| Formula | Space group | Functional | K_0 [GPa] |
|---|---|---|---|
| tetragonal NaSrRu3As3 | No. 129 | r2SCAN+rVV10 | 80 |
| cubic PdO2 | No. 205 | r2SCAN meta-GGA | 242 |
| cubic MnFeCo2 | No. 225 | r2SCAN meta-GGA | 200 |
| orthorhombic Cs8(N3)7(OH) | No. 25 | r2SCAN meta-GGA | 15 |
| Fe3Au2 | I4/mmm | r2SCAN meta-GGA | 162 |
| monoclinic Be2Ga2Al4O11 | No. 15 | DFT (PBEsol) | 185 |
| monoclinic AgVMoO5(TeO3) | No. 14 | r2SCAN meta-GGA | 24 |
| monoclinic Fe2Pd5Pt2 | No. 12 | r2SCAN meta-GGA | 196 |